Computed values

InGaZnO4 (amorphous, quench rate = 3 K/ps), Ga atom (bonded to 4 O; 2.77 Å from the defect) at an O vacancy holding one H (charge +1; as H on metal; the missing O was bonded to 1 In, 1 Ga and 1 Zn; nearest metals In at 1.7 Å, Ga at 2.1 Å, Zn at 2.2 Å, Zn at 2.8 Å and Ga at 3.0 Å) by r²SCAN (remark: such values missed their lab check; a learned potential made the glass) → ⁷¹Ga quadrupole coupling constant (C_Q) 29.8 MHz, asymmetry parameter of the nuclear quadrupole interaction 0.73